Calculated properties

dinickel silicide (space group Pmmn) by r²SCAN -> density of states within about 0.2 eV of the Fermi level 0.368 states/eV per atom
TiNbCN (space group I41md), (110) surface, 7.7 Å film by BEEF-vdW -> work function 3.76 eV
Cd2SeS (space group Pmc2_1) by GGA-PBEsol -> volume 26.5 Å³/atom
HfZr2Rh3(001) slab (space group Immm), 14.9 Å slab by r2SCAN+SOC -> work function 3.94 eV
Hf5MnFe4 (space group P4/mmm) by PET-OMat-S (machine-learned potential) -> volume 15.4 Å³/atom
CaNi5Al7 (space group Imm2) by r²SCAN -> lattice constant a 4.966 Å, lattice constant b 8.592 Å, lattice constant c 8.430 Å
TiBi2(101) slab (space group I4/mcm), 4.5 Å slab by MVS -> density of states within about 0.2 eV of the Fermi level 0.581 states/eV per atom
SrPd4Al8 (space group C2/m), Pt substituting for Pd, 1 in 8 by r2SCAN+SOC (remark: doubtful: it includes the strain energy of another functional's geometry) -> substitution energy -0.49 eV
MgHgZnS3(010) slab (space group Imm2), 6.0 Å slab by r²SCAN -> ionization potential 5.82 eV
chalcopyrite silver indium sulfide by HSE -> lattice constant a 5.915 Å, lattice constant c 11.35 Å [lab value: a = 5.82, c = 11.17 Å (chalcopyrite, 298 K)]
Pb6SSe3Te2 (space group Pmm2) by r²SCAN -> lattice constant a 4.415 Å, lattice constant b 6.303 Å, lattice constant c 13.32 Å
molybdenum mononitride (space group P31c), Mg replacing Mo (site 1 of 2), 1-in-24 replacement by optB88-vdW (remark: doubtful: it includes the strain energy of another functional's geometry) -> substitution energy -0.33 eV
CsK2AsO4(100) slab (space group I-42m), 12.7 Å slab by HSE03 -> electron affinity 1.74 eV
V7Ru (space group I4/mmm), (100) surface, 10.5 Å film by vdW-DF2 -> work function 4.89 eV
GaBiO4(010) slab (space group Cmmm), 10.1 Å slab by PBEsol+D3(BJ) -> ionization potential 7.58 eV
red lead (space group Pbam), Cd replacing Pb (site 2 of 2), 1-in-12 replacement by r2SCANh -> calculated widest gap near the Fermi level 2.079 eV, calculated gap between filled and empty levels 2.079 eV [lab value: undoped Pb3O4 (red lead, P42/mbc): band gap 2.25 eV]
Cs2TlVSe4(100) slab (space group I-42m), 12.7 Å slab by HISS -> electron affinity 3.26 eV
Hg2Zn3CdS2Se4 (space group P1) by GGA-PBEsol (remark: doubtful: it relaxed to a cell whose proportions differ from the given one's by over 8%) -> volume 24.1 Å³/atom
IrZn2Ge (space group P63/mmc), (0001) surface, 8.2 Å film by r²SCAN -> surface energy 1.16 J/m2
AgInGeO4(100) slab (space group I-4), 13.5 Å slab by r²SCAN -> electron affinity 6.23 eV
LuCuO3(100) slab (space group Pnma), 6.1 Å slab by HSE -> calculated smallest direct gap 1.890 eV
Pd3Al(101) slab (space group I4/mcm), 4.4 Å slab by HSE -> density of states within about 0.2 eV of the Fermi level 0.315 states/eV per atom
FeCo4Pt5 (space group Pmmm) by r2SCAN-L -> density of states within about 0.4 eV of the Fermi level 0.924 states/eV per atom, spin polarisation near the Fermi level -57.77 %, largest spin moment on one atom 3.002 μB
In4Ga3BSb8 (space group P3m1) by r²SCAN -> volume 30.5 Å³/atom